Q: What does ωB97X-D3(BJ) give for gaseous ReO2F (name: fluorodioxorhenium)?
A: The Hirshfeld partial charge on rhenium is 0.69 e, the Hirshfeld charge q(O) per atom is -0.26 e and the Hirshfeld partial charge on fluorine is -0.17 e.

Task: estimate the ωB97X-D3(BJ) result for gaseous Re(OH)4 (name: tetrahydroxorhenium).
Answer: Hirshfeld partial charge on rhenium 0.51 e, charge on each hydroxyl ligand (Hirshfeld) -0.13 e, Hirshfeld spin population on the Re atom 0.80 and Hirshfeld spin density on each hydroxide ligand 0.05

Task: estimate the ωB97X-D3(BJ) result for gaseous ReO2F2 (name: difluorodioxorhenium).
Answer: Hirshfeld partial charge on rhenium 0.91 e, Hirshfeld charge q(O) per atom -0.26 e, Hirshfeld charge q(F) per atom -0.20 e, Hirshfeld spin population on the Re atom 0.78, Hirshfeld spin on each O 0.02 and Hirshfeld spin on each F 0.09

Q: What does ωB97X-D3(BJ) give for gaseous ReOBr (name: bromooxorhenium)?
A: The Hirshfeld partial charge on rhenium is 0.35 e, the Hirshfeld partial charge on oxygen is -0.24 e, the Hirshfeld partial charge on bromine is -0.10 e, the Hirshfeld spin population on the Re atom is 1.90, the Hirshfeld spin population on the O atom is 0.02 and the Hirshfeld spin population on the Br atom is 0.08.

Q: What does ωB97X-D3(BJ) give for gaseous Re(OMe)⁺ (sextet, cation of: methoxorhenium)?
A: The Hirshfeld partial charge on rhenium is 0.94 e, the sum of Hirshfeld atomic charges over the OCH3 ligand is 0.06 e, the Hirshfeld spin population on the Re atom is 4.67 and the OCH3 group spin population (Hirshfeld) is 0.33.

Task: estimate the ωB97X-D3(BJ) result for gaseous ReOF2⁻ (triplet, anion of: difluorooxorhenium) (remark: a ground state's spin is unsure).
Answer: Hirshfeld partial charge on rhenium 0.11 e, Hirshfeld partial charge on oxygen -0.43 e, Hirshfeld charge q(F) per atom -0.34 e, Hirshfeld spin population on the Re atom 1.80, Hirshfeld spin population on the O atom -0.01 and Hirshfeld spin on each F 0.10

Q: What does ωB97X-D3(BJ) give for gaseous Re(OMe)⁻ (sextet, anion of: methoxorhenium)?
A: The Hirshfeld partial charge on rhenium is -0.54 e, the sum of Hirshfeld atomic charges over the OCH3 ligand is -0.46 e, the Hirshfeld spin population on the Re atom is 4.81 and the OCH3 group spin population (Hirshfeld) is 0.19.

Q: What does ωB97X-D3(BJ) give for gaseous ReO3 (name: rhenium trioxide)?
A: The Hirshfeld partial charge on rhenium is 0.87 e, the Hirshfeld charge q(O) per atom is -0.29 e, the Hirshfeld spin population on the Re atom is 0.95 and the Hirshfeld spin on each O is 0.02.

Task: estimate the ωB97X-D3(BJ) result for gaseous ReO2F3⁺ (doublet, cation of: trifluorodioxorhenium).
Answer: Hirshfeld partial charge on rhenium 1.19 e, lowest O Hirshfeld atomic charge -0.06 e, Hirshfeld charge of the most positive oxygen atom -0.01 e, lowest F Hirshfeld atomic charge -0.05 e, Hirshfeld charge of the most positive fluorine atom -0.04 e and Hirshfeld spin population on the Re atom -0.02

Q: What does ωB97X-D3(BJ) give for gaseous Re(OH)⁻ (sextet, anion of: hydroxorhenium)?
A: The Hirshfeld partial charge on rhenium is -0.61 e, the charge on the hydroxy group from Hirshfeld population analysis is -0.39 e, the Hirshfeld spin population on the Re atom is 4.83 and the integrated spin density on the OH ligand (Hirshfeld partitioning) is 0.17.

Task: estimate the ωB97X-D3(BJ) result for gaseous ReCl (name: rhenium monochloride) (remark: a ground state's spin is unsure).
Answer: Hirshfeld partial charge on rhenium 0.15 e, Hirshfeld partial charge on chlorine -0.15 e, Hirshfeld spin population on the Re atom 3.81 and Hirshfeld spin population on the Cl atom 0.19

Q: What does ωB97X-D3(BJ) give for gaseous ReO2Cl (name: chlorodioxorhenium)?
A: The Hirshfeld partial charge on rhenium is 0.58 e, the Hirshfeld charge q(O) per atom is -0.26 e and the Hirshfeld partial charge on chlorine is -0.07 e.

Task: estimate the ωB97X-D3(BJ) result for gaseous Re(OH)⁺ (sextet, cation of: hydroxorhenium).
Answer: Hirshfeld partial charge on rhenium 0.99 e, charge on the hydroxy group from Hirshfeld population analysis 0.00 e, Hirshfeld spin population on the Re atom 4.73 and integrated spin density on the OH ligand (Hirshfeld partitioning) 0.27

Task: estimate the ωB97X-D3(BJ) result for gaseous ReF2⁺ (quintet, cation of: rhenium difluoride).
Answer: Hirshfeld partial charge on rhenium 1.17 e, Hirshfeld charge q(F) per atom -0.08 e, Hirshfeld spin population on the Re atom 3.69 and Hirshfeld spin on each F 0.15

Q: What does ωB97X-D3(BJ) give for gaseous ReO2(OMe)⁻ (doublet, anion of: methoxodioxorhenium)?
A: The Hirshfeld partial charge on rhenium is 0.24 e, the charge from Hirshfeld population analysis on each terminal O bound to the central Re is -0.46 e, the sum of Hirshfeld atomic charges over the OCH3 ligand is -0.33 e, the Hirshfeld spin population on the Re atom is 0.83, the Hirshfeld spin density on each terminal O of the central Re atom is 0.04 and the OCH3 group spin population (Hirshfeld) is 0.09.

Q: What does ωB97X-D3(BJ) give for gaseous ReO2(OH)⁺ (doublet, cation of: hydroxodioxorhenium)?
A: The Hirshfeld partial charge on rhenium is 1.17 e, the charge from Hirshfeld population analysis on each terminal O bound to the central Re is -0.13 e, the charge on the hydroxy group from Hirshfeld population analysis is 0.09 e, the Hirshfeld spin population on the Re atom is 0.91, the Hirshfeld spin density on each terminal O of the central Re atom is 0.02 and the integrated spin density on the OH ligand (Hirshfeld partitioning) is 0.02.